First-principles data

Task: estimate the binary-encounter-Bethe (BEB) theory on G0W0 levels//ωB97X-D3(BJ) result for gaseous Ru(allyl)2(cod) (name: bis(allyl)(1,5-cyclooctadiene)ruthenium) (remark: not checked against measurements).
Answer: rate coefficient for ionization by electron impact (Maxwell–Boltzmann distribution, k_BT_e = 2 eV) 2.5e-15 m³/s, rate coefficient for ionization by electron impact (Maxwell–Boltzmann distribution, k_BT_e = 3 eV) 1.5e-14 m³/s, rate coefficient for ionization by electron impact (Maxwell–Boltzmann distribution, k_BT_e = 5 eV) 8.1e-14 m³/s and rate coefficient for ionization by electron impact (Maxwell–Boltzmann distribution, k_BT_e = 10 eV) 3.7e-13 m³/s